1. Ir2In5, thin (001)-oriented layer, ≈11 Å thick, In → Zn substitution at the outermost In sites: hybrid DFT (HSE06) electronic DOS in a window of about ±0.2 eV centered on the Fermi energy 0.234 states/eV per atom
2. ScPtGe(001) in Pnma, orthorhombic, 14.8 Å thick: WC (remark: doubtful) electronic DOS in a window of about ±0.2 eV centered on the Fermi energy 0.499 states/eV per atom
3. TiV3(001) in Cmcm, orthorhombic, 10.5 Å thick: r²SCAN+rVV10 electronic DOS in a window of about ±0.2 eV centered on the Fermi energy 1.474 states/eV per atom
4. indium(I) selenide (In2Se) in Cmcm, orthorhombic, (001) surface plane, 12.0 Å thick: SOGGA electronic DOS in a window of about ±0.2 eV centered on the Fermi energy 0.226 states/eV per atom
5. Ni6Zn2C in Fm-3m: vdW-DF2 electronic DOS in a window of about ±0.2 eV centered on the Fermi energy 0.180 states/eV per atom
6. HfIn2(001) in I41/amd, tetragonal, 13.4 Å thick: DFT (r2SCAN) electronic DOS in a window of about ±0.2 eV centered on the Fermi energy 0.387 states/eV per atom
7. ScCuB(100) in Cmcm, orthorhombic, 5.1 Å thick: DFT (r2SCAN) (remark: doubtful) electronic DOS in a window of about ±0.2 eV centered on the Fermi energy 0.551 states/eV per atom
8. Sc3Au2CuZn3 in P-62m: hybrid DFT (HSE06) electronic DOS in a window of about ±0.2 eV centered on the Fermi energy 0.476 states/eV per atom